DFT results

r2SCAN gives substitutional N on the O site neighboring the H interstitial in m-HfO$_2$ (q = +2, 3-fold coordinated O site, host O–Hf bond lengths 2.04–2.14 Å) (remark: such values missed their lab check, which had only other elements; the frozen core may make Hf's shifts 10 to 20% too large) a Hf 4f binding-energy shift from the defect-free crystal in the initial-state approximation (average of 2 atoms 2.4 Å from the defect center) of 0.41 eV, an initial-state Hf 4f core-level shift ΔE$_B$ with respect to the perfect crystal for the atom at 2.7 Å from the defect centre of 0.59 eV, an initial-state Hf 4f core-level shift ΔE$_B$ with respect to the perfect crystal for the atom at 3.2 Å from the defect centre of 0.48 eV, an initial-state Hf 4f core-level shift ΔE$_B$ with respect to the perfect crystal for the atom at 3.3 Å from the defect centre of 0.32 eV and an initial-state Hf 4f core-level shift ΔE$_B$ with respect to the perfect crystal for the atom at 3.6 Å from the defect centre of 0.56 eV.
r2SCAN predicts that W on Hf's site next to interstitial O in HfZrO4 in Pc (polar orthorhombic phase, Hf and Zr in alternate (001) planes, charge 0, on the O site with 2 Hf at 2.04 to 2.13 Å and 1 Zr at 2.17 Å) (remark: such values missed their lab check, which had only other elements) has an initial-state Hf 4f core-level shift ΔE$_B$ with respect to the perfect crystal for the atom at 2.7 Å from the defect centre of 0.08 eV, an initial-state Zr 3d core-level shift ΔE$_B$ with respect to the perfect crystal for the atom at 2.7 Å from the defect centre of 0.30 eV, a Zr 3d binding energy shift from the defect-free crystal in the initial-state approximation, for one atom 3.3 Å from the defect centre (lower value of 2 site types at this distance) of -0.12 eV, an initial-state Zr 3d core-level binding energy shift relative to the pristine crystal for an atom 3.3 Å from the defect center (higher value of 2 inequivalent site types at that distance) of -0.02 eV and an initial-state Hf 4f core-level shift ΔE$_B$ with respect to the perfect crystal for the atom at 4.2 Å from the defect centre of -0.33 eV.